Computed values

AlInO$_{3}$ (11-20) surface (R3c), 10.4 Å film; PBE+D3 (remark: doubtful: it includes the strain energy of another functional's geometry); surface energy σ: 1.52 J m-2
GeSi$_{2}$N$_{4}$ (0 1 0) surface (P2$_{1}$/m), 5.9 Å film; PBE+D3(BJ) (remark: doubtful: it includes the strain energy of another functional's geometry); surface energy σ: 2.69 J m-2
HfWN2 (P-6m2), (11-20) surface, 8.7 Å film; DFT (r2SCAN); surface energy σ: 2.65 J m-2
CoFe (Cmmm), (010) surface, 10.0 Å film; PET-OMat-S (machine-learned potential); surface energy σ: 2.30 J m-2
W$_{3}$Ge$_{2}$Si$_{4}$ (1 0 0) surface (Fmm2), 9.2 Å film; DFT (PBE) (remark: doubtful: it includes the strain energy of another functional's geometry); surface energy σ: 2.03 J m-2
NbTaO$_{5}$ (0 1 0) surface (P2$_{1}$/m), 9.6 Å film; DFT (PBE) (remark: doubtful: it includes the strain energy of another functional's geometry); surface energy σ: 0.69 J m-2
GaMnGe (0 0 1) surface (P4/nmm), 17.6 Å film; DFT-LDA (remark: doubtful: it includes the strain energy of another functional's geometry); surface energy σ: 1.61 J m-2
high-temperature barium germanate (0 0 1) surface, 12.8 Å film; rigid-ion Morse (force field); surface energy σ: 0.49 J m-2
NiPtGeSi (1 1 0) surface (P4mm), 7.0 Å film; PET-OMat-S (machine-learned potential); surface energy σ: 0.69 J m-2
TaWN2 (Imm2), (100) surface, 8.7 Å film; DFT (PBEsol); surface energy σ: 2.58 J m-2
GeHfO4 (Cmmm), (100) surface, 13.1 Å film; DFT (PBE); surface energy σ: 0.78 J m-2
InCu3O2 (P2), (100) surface, 9.1 Å film; DFT (PBEsol); surface energy σ: 0.47 J m-2
MgCuAl2 (Cmcm), (001) surface, 14.2 Å film; PET-MAD-S 1.6 (machine-learned potential); surface energy σ: 1.56 J m-2
AgCuAl2 (R3m), (11-20) surface, 8.6 Å film; vdW-DF (remark: doubtful: it includes the strain energy of another functional's geometry); surface energy σ: 0.95 J m-2
rutile chromium dioxide (1 0 0) surface, 4.4 Å film; DFT-LDA (remark: doubtful: it includes the strain energy of another functional's geometry); surface energy σ: 1.44 J m-2
tin diselenide (SnSe$_{2}$) (Fd-3m), (0 0 1)-oriented surface, 11.1 Å film; DFT (PBE); surface energy σ: 0.21 J m-2
CoPt2Ni (Pmmm), (110) surface, 4.4 Å film; PET-OMat-S (machine-learned potential); surface energy σ: 1.68 J m-2
Zn$_{3}$MgS$_{2}$Se$_{2}$ (11-20) surface (P3m1), 6.0 Å film; DFT (PBE); surface energy σ: 0.35 J m-2
MgCd4Se3Te2 (R3m), (11-20) surface, 6.6 Å film; MACE-MPA-0+D3(BJ) (machine-learned potential); surface energy σ: 0.41 J m-2
CdSnTe2 (R-3m), (11-20) surface, 4.4 Å film; WC (remark: doubtful: it includes the strain energy of another functional's geometry); surface energy σ: 0.21 J m-2
AlGa$_{4}$N$_{5}$ (1 0 0) surface (I-4), 14.1 Å film; PET-MAD-S 1.6 (machine-learned potential); surface energy σ: 3.70 J m-2
Cd$_{2}$SeTe (11-20) surface (P3m1), 6.7 Å film; DFT (PBEsol); surface energy σ: 0.26 J m-2
β-silicon nitride (0001) surface (P6$_{3}$/m), 4.4 Å film; DFT (PBEsol); surface energy σ: 3.04 J m-2 [measured: Si3N4 (phase not stated): mean surface energy 1.8 J/m² (powder, clean, not oxidised)]
zincite (zinc oxide), (10-10)-oriented surface, 14.2 Å film; DFT (PBEsol); surface energy σ: 1.26 J m-2
Sn$_{3}$Pt$_{2}$ (0001) surface (P6$_{3}$/mmc), 6.5 Å film; DFT-LDA (remark: doubtful: it includes the strain energy of another functional's geometry); surface energy σ: 0.96 J m-2
rock-salt TiN (Fm-3m), (001) surface, 4.2 Å film; PW91 (remark: doubtful: it includes the strain energy of another functional's geometry); surface energy σ: 1.27 J m-2
Ni2TlS2 (I4/mmm), (101) surface, 7.1 Å film; DFT (r2SCAN) (remark: doubtful: it includes the strain energy of another functional's geometry); surface energy σ: 0.42 J m-2
ZnMg$_{2}$O$_{3}$ (10-10) surface (P-3m1), 10.4 Å film; DFT (PBE) (remark: doubtful: it includes the strain energy of another functional's geometry); surface energy σ: 2.48 J m-2
ThPd₂H₂ (P6/mmm), (112̄0) slab, d_slab = 9.2 Å; DFT (r2SCAN); surface energy σ: 1.16 J m-2
hexagonal tungsten disilicide (0001) surface, 4.4 Å film; PET-MAD-S 1.6+D3(BJ) (machine-learned potential); surface energy σ: 2.54 J m-2
B11 CuTi (1 0 0) surface, 6.2 Å film; PW91; surface energy σ: 2.25 J m-2
CoNiO$_{2}$ (11-20) surface (R-3m), 8.3 Å film; PET-OMat-S (machine-learned potential); surface energy σ: 0.90 J m-2